Q: What does PW91 give for InAlBi2 [Amm2]?
A: The DOS near E_F (about ±0.2 eV) is 0.385 states/eV per atom, the average Fermi velocity is 9.201 10⁵ m/s, the G_VRH is 21.44 GPa, the E_VRH is 55.09 GPa, the ν (Hill average) is 0.285 and the longitudinal sound velocity v_l (polycrystalline) is 2.988 km/s.

Q: What does DFT (LDA) give for trinickel aluminide [Fm-3m, No. 225] (remark: doubtful)?
A: The DOS near E_F (about ±0.2 eV) is 0.661 states/eV per atom.

Q: What does DFT (LDA) give for LaCoO3 [Imma] (-4.5% biaxial strain in the (010) plane, other dimensions held)?
A: The DOS near E_F (about ±0.2 eV) is 0.638 states/eV per atom, the near-E_F spin polarization is -55.45 % and the maximum site-projected spin moment is 0.888 μB.

Q: What does DFT-PBE give for TiTaVSi6 [P2, No. 3] (-3% biaxial strain in the (001) plane, other dimensions held)?
A: The DOS near E_F (about ±0.2 eV) is 0.271 states/eV per atom, the strain energy is 38.10 meV per atom and the average in-plane stress (σ_xx + σ_yy)/2 (tensile > 0) is -15.82 GPa.

Task: estimate the DFT-r2SCAN result for TiCu [R-3m, No. 166].
Answer: DOS near E_F (about ±0.2 eV) 1.186 states/eV per atom

Q: What does DFT-PBE give for Li2HfTa [Pmm2, No. 25]?
A: The DOS near E_F (about ±0.2 eV) is 0.658 states/eV per atom and the average Fermi velocity is 4.367 10⁵ m/s.

Task: estimate the DFT-PBEsol result for PtCo2Al6 [P4/mmm, No. 123].
Answer: DOS near E_F (about ±0.2 eV) 0.511 states/eV per atom

Task: estimate the DFT-r2SCAN result for ordered Ta0.5Nb0.5N [Pmm2, No. 25].
Answer: DOS near E_F (about ±0.2 eV) 0.041 states/eV per atom

Q: What does DFT-PBE give for ReMoO6 [P4mm, No. 99]?
A: The DOS near E_F (about ±0.2 eV) is 0.167 states/eV per atom.

Task: estimate the DFT-PBE result for Sc2HfNbAg4 [Pmm2, No. 25].
Answer: DOS near E_F (about ±0.2 eV) 0.977 states/eV per atom

Q: What does DFT-PBE give for W3Ni [Pm-3m, No. 221]?
A: The DOS near E_F (about ±0.2 eV) is 0.767 states/eV per atom and the average Fermi velocity is 5.424 10⁵ m/s.

Task: estimate the DFT-PBEsol result for a nanosheet of PdTa2S5Se.
Answer: DOS near E_F (about ±0.2 eV) 0.145 states/eV per atom

Task: estimate the DFT-PBE result for Sr2HfNbO6 [P4/mmm] (+2.25% uniaxial strain along [001]).
Answer: DOS near E_F (about ±0.2 eV) 0.280 states/eV per atom, strain energy 5.968 meV per atom and axial stress under uniaxial loading (tensile positive) 6.192 GPa

Task: estimate the r2SCAN+D3(BJ) result for ZnSeCl [P2_1/m, No. 11] (remark: doubtful).
Answer: DOS near E_F (about ±0.2 eV) 0.131 states/eV per atom

Q: What does DFT-PBE give for ScHf3 [P6_3/mmc, No. 194] (-0.8% uniaxial strain along [0001])?
A: The DOS near E_F (about ±0.2 eV) is 0.726 states/eV per atom, the strain energy is 0.707 meV per atom and the axial stress under uniaxial loading (tensile positive) is -1.269 GPa.

Q: What does DFT (LDA) give for L12 scandium trialuminide [Pm-3m, No. 221] (+0.75% biaxial strain in the (001) plane)?
A: The DOS near E_F (about ±0.2 eV) is 0.339 states/eV per atom and the average Fermi velocity is 6.946 10⁵ m/s.

Q: What does DFT-PBEsol give for BaSiN2 [P-6m2]?
A: The DOS near E_F (about ±0.2 eV) is 0.430 states/eV per atom and the average Fermi velocity is 5.716 10⁵ m/s.

Task: estimate the PBE+SOC result for a sheet of NbWS4.
Answer: DOS near E_F (about ±0.2 eV) 0.445 states/eV per atom

Task: estimate the DFT (LDA) result for silicon-II.
Answer: DOS near E_F (about ±0.2 eV) 0.352 states/eV per atom, average Fermi velocity 12.75 10⁵ m/s and ΔE (vs. R-3 phase) 117.0 meV per atom

Q: What does DFT-PBE give for Mn2NCl [P3m1] (-1.2% biaxial strain in the (0001) plane)?
A: The DOS near E_F (about ±0.2 eV) is 0.575 states/eV per atom, the average Fermi velocity is 2.051 10⁵ m/s, the near-E_F spin polarization is 27.29 %, the maximum site-projected spin moment is 3.260 μB, the strain energy is 4.391 meV per atom and the average in-plane stress (σ_xx + σ_yy)/2 (tensile > 0) is -4.378 GPa.

Task: estimate the WC result for TaCoGe2Si2 [R3m].
Answer: DOS near E_F (about ±0.2 eV) 0.369 states/eV per atom

Task: estimate the DFT-r2SCAN result for IrCuAl [C2/m] (at 2 GPa).
Answer: DOS near E_F (about ±0.2 eV) 0.483 states/eV per atom

Task: estimate the DFT (LDA) result for TaWMo2P4 [Pmm2, No. 25].
Answer: DOS near E_F (about ±0.2 eV) 0.385 states/eV per atom

Q: What does WC give for PdAu7 [Cmmm, No. 65] (-2% uniaxial strain along [100])?
A: The DOS near E_F (about ±0.2 eV) is 0.317 states/eV per atom and the axial stress under uniaxial loading (tensile positive) is -1.044 GPa.

Q: What does DFT-PBEsol give for TiMoCo4 [F-43m, No. 216]?
A: The DOS near E_F (about ±0.2 eV) is 1.733 states/eV per atom, the near-E_F spin polarization is -3.06 % and the maximum site-projected spin moment is 0.149 μB.

Q: What does DFT-PBE give for Nb2CN [P4/nmm, No. 129] (+3% uniaxial strain along [001])?
A: The DOS near E_F (about ±0.2 eV) is 0.460 states/eV per atom, the strain energy is 14.97 meV per atom and the axial stress under uniaxial loading (tensile positive) is 13.83 GPa.

Task: estimate the rVV10 result for SnSeTe [P-3m1, No. 164].
Answer: DOS near E_F (about ±0.2 eV) 0.549 states/eV per atom

Task: estimate the DFT (LDA) result for ordered AuCl0.5I0.5 [Amm2, No. 38].
Answer: DOS near E_F (about ±0.2 eV) 0.158 states/eV per atom and average Fermi velocity 4.766 10⁵ m/s

Q: What does PW91 give for AuTe2I [Pmma, No. 51] (remark: doubtful)?
A: The DOS near E_F (about ±0.2 eV) is 0.116 states/eV per atom.

Task: estimate the DFT-r2SCAN result for InGaNAs [P3m1, No. 156] (+2.4% uniaxial strain along [0001]).
Answer: DOS near E_F (about ±0.2 eV) 0.105 states/eV per atom

Task: estimate the TPSS result for Ni2IrCuAl2 [P-4m2, No. 115].
Answer: DOS near E_F (about ±0.2 eV) 0.714 states/eV per atom

Q: What does DFT-PBE give for Mo2HfCN2 [I4/mmm]?
A: The DOS near E_F (about ±0.2 eV) is 0.579 states/eV per atom.